With r2SCAN meta-GGA, we obtain for V₄GaSn (P4/mmm) a formation energy of -0.17 eV per atom.